First-principles data

[MS-PBEl] CoPd3Ni4 (P4/mmm): net magnetic moment = 0.77 μB per atom
[DFT (r2SCAN)] Zn3Li2Ce (P6/mmm): net magnetic moment = 0.19 μB per atom
[TM] ZnOsMnMo (F-43m): net magnetic moment = 0.23 μB per atom
[r2SCAN+SOC] GaNi6Mn (P-6m2): net magnetic moment = 0.83 μB per atom
[DFT (LDA)] VSn2PtSe8 (P3m1), +1.6% uniaxial strain along [0001]: net magnetic moment = 0.10 μB per atom
[HSE06+D3(BJ)] V3Se2Te4 (P3m1), spins ferromagnetic: net magnetic moment = 0.34 μB per atom
[DFT (r2SCAN)] Ni4CoY2Si3 (P-4m2): net magnetic moment = 0.24 μB per atom
[SOGGA] TiF3 (Pm-3m): net magnetic moment = 0.25 μB per atom
[hybrid DFT (HSE06)] Ba2UMnS6 (Fm-3m), +1.5% uniaxial strain along [110], other dimensions held: net magnetic moment = 0.50 μB per atom
[DFT-PBEsol] Zr2HfCo2S8 (C2/m), on the lattice of Mn2HfZr2S8: net magnetic moment = 0.19 μB per atom
[DFT-PBEsol] NiCo4Mn (P2/m), on the lattice of MnCo4Pd: net magnetic moment = 1.74 μB per atom
[DFT (LDA)] AlCo8Nb2Ta (R3m), +1% uniaxial strain along [0001] (remark: doubtful): net magnetic moment = 0.00 μB per atom
[OFR2] MnCN2 (P-6m2): net magnetic moment = 0.00 μB per atom
[PBEsol+SOC] ScTiFe2C (P4/mmm), on the lattice of ScMnFe2C: net magnetic moment = 0.00 μB per atom
[DFT-PBEsol] Cr2La3N6 (I4/mmm), spins alternating (110) planes: net magnetic moment = 0.00 μB per atom
[rVV10] Mo2VPt2Se10 (P-3m1): net magnetic moment = 0.08 μB per atom